At the r²SCAN level, BaCa2Ag2 (space group P21/m) shows a light transmittance τv of a 10 nm layer of 50 %, a spectral extent of optical hyperbolicity of 0.00 eV and an avg. Im ε_inter for λ from 800 to 2500 nm of 31.

At the r²SCAN level, monoclinic Pb(N3)Cl (space group #11) shows a bulk-to-shear modulus ratio of 2.26, a longitudinal sound velocity of 3.64 km s⁻¹, a transverse sound velocity of 1.92 km s⁻¹, a mean acoustic wave velocity of 2.15 km s⁻¹, a ΘD of 248 K and a minimum lattice thermal conductivity of 0.63 W/(m·K).

At the r²SCAN level, tetragonal Pd2PtAg9 (space group #123) shows a perceptual lightness L* of 82, an a* of 1, a colour coordinate b* of 12 and a C*ab of 13.

According to r²SCAN, Ba3AgGa (space group C2/m) has a formation energy of -0.26 eV per atom.

According to r²SCAN, tetragonal BaNiSe2 (space group #129) has a max. atomic-sphere spin moment ms of 0.95 μB.

According to r²SCAN, orthorhombic RbK2AgF4 (space group #63) has a formation energy of -2.43 eV per atom.

At the r²SCAN level, hexagonal Zr2NiAs2 (space group #194) shows a ρλ product along the least favorable axis of 46.3 ×10⁻¹⁶ Ω m².

According to r²SCAN+rVV10, C11H8O3 (space group P-1) has a computed smallest valence-to-conduction band separation at the same k-point of 2.82 eV.

According to r²SCAN, tetragonal UAsS (space group #129) has a ρλ product along the least favorable axis of 229 ×10⁻¹⁶ Ω m² and a transport spin polarisation of -82 %.

At the r²SCAN with spin–orbit coupling level, trigonal Sc2In4O9 (space group #165) shows an Eg (r2SCAN+SOC) of 3.06 eV.

According to HSE, Ca2Sb3 (space group Pnna) has a computed band gap in the presence of spin-orbit coupling of 0.00 eV.

According to r²SCAN+rVV10, monoclinic Y3CuTe2 (space group #12) has an Im ε_inter at ħω = 3 eV of 8.4 and an Im ε_inter at ħω = 5 eV of 9.1.

According to r²SCAN, TiPt4Zn2Ga (space group P4/mmm) has a nearest-neighbour bond length d(Pt–Ga) of 2.67 Å, a nearest-neighbour bond length d(Pt–Zn) of 2.67 Å and a nearest-neighbour bond length d(Ti–Pt) of 2.69 Å.

According to HSE, orthorhombic HgP2 (space group #33) has a computed electronic band gap of 1.92 eV.

At the r²SCAN level, delta′-NbN (space group P63/mmc) shows an average Nb Bader charge of 1.66 e and an average N Bader charge of -1.66 e.

At the r²SCAN level, rhombohedral CaMg2Ag4Al (space group #166) shows a C11 of 118 GPa, a C12 of 42.8 GPa, a C13 of 36.9 GPa, a C33 of 47.4 GPa, a C44 of 21.0 GPa and a C14 of -14.2 GPa.

At the r²SCAN shifted to the HSE06 gap with spin–orbit coupling level, rhombohedral Te2Se (space group #160) shows a computed onset–gap separation (E_onset − E_gap) of 0.23 eV, a direct absorption onset at α = 10 μm⁻¹ of 1.02 eV, a direct absorption coefficient at 589 nm of 74 per μm and a photovoltaic efficiency limit of a 0.5 μm film from direct optical transitions of 11.7 %.

At the r²SCAN+U level, monoclinic K2CoP4O12 (space group #9) shows a K 3p orbital occupancy per atom of 6.0, a centroid of the occupied K 3p PDOS (E_VBM = 0) of -11.58 eV, a Co 3d orbital occupancy per atom of 7.2, a centroid of the occupied Co 3d PDOS (E_VBM = 0) of -2.11 eV, a P 3p orbital occupancy per atom of 1.1 and a centroid of the occupied P 3p PDOS (E_VBM = 0) of -6.37 eV.

According to r²SCAN+rVV10, rock-salt ThSe has an Im ε_inter at ħω = 3 eV of 5.7 and an Im ε_inter at ħω = 5 eV of 5.4.

According to r²SCAN+rVV10, triclinic C11H18N2O2 (space group #2) has a formation energy of -0.27 eV per atom.

At the r²SCAN level, NbMnCo4 (space group F-43m) shows a plasma frequency ωp of 3.64 eV, an rms electron group velocity at EF of 2.73 ×10⁵ m/s, a ρ·λ of 11.1 ×10⁻¹⁶ Ω m² and a transport spin polarisation of 24 %.

At the r²SCAN level, monoclinic Rb3CdPu2O9 (space group #8) shows a formation energy of -2.24 eV per atom.

At the r²SCAN+rVV10 shifted to the HSE06 gap level, triclinic C13H10ClN3O3 (space group #2) shows a refractive index n (λ → ∞) of 1.84, a high-frequency dielectric constant ε∞ of 3.38, a real refractive index (589 nm) of 1.90, a birefringence in the long-wavelength limit of 0.346, a birefringence (λ = 589 nm) of 0.394 and an Abbe number Vd of 17.

According to r²SCAN+U+rVV10, NiPNO5 (space group Pmn21) has an electric field gradient (EFG) Vzz at nitrogen nuclei of -11.7 ×10²¹ V/m², an asymmetry parameter η of the N EFG tensor of 0.13, an abs(CQ) for N of 5.77 MHz and a highest N NQR frequency of 4.52 MHz.

According to r²SCAN+rVV10, Fr2As2P (space group Fmmm) has an average volume per atom of 39.5 Å³ per atom.

At the r²SCAN level, monoclinic Ti2MoS4 (space group #12) shows an abs(CQ) for Mo of 3.92 MHz and a highest Mo NQR frequency of 1.10 MHz.

At the r²SCAN level, cubic Y3Ni6Ga2 (space group #229) shows an unscreened Drude plasma frequency ħω_p of 2.19 eV, a lowest plasmon frequency of 14.21 eV, a quasi-static Q_LSPR (−ε1/ε2) at 633 nm of 0.56, a solar absorptance αs (opaque) of 38 %, a light transmittance τv of a 10 nm layer of 23 % and an avg. Im ε_inter for λ from 800 to 2500 nm of 45.

According to r²SCAN+rVV10, tetragonal BaEuI2F2 (space group #99) has an average volume per atom of 26.8 Å³ per atom.

According to r²SCAN, orthorhombic ordered CaMg0.5Zn0.5 (space group #63) has a formation energy of -0.17 eV per atom.

According to r²SCAN, tetragonal ZnCoON (space group #129) has a total magnetic moment per atom of 0.00 μ_B/atom.

At the r²SCAN with spin–orbit coupling level, monoclinic C4H8N6O2 (space group #14) shows a spin splitting of the valence band of 0.00 meV, a k-linear spin-splitting coefficient of the valence band of 0.00 eV Å, a spin splitting of the conduction band of 0.00 meV and a linear spin-splitting coefficient of the conduction band of 0.00 eV Å.

According to r²SCAN, triclinic SrGeO3 (space group #2) has a C45 of 2.0 GPa, a C46 of -1.3 GPa and a C56 of 10.3 GPa.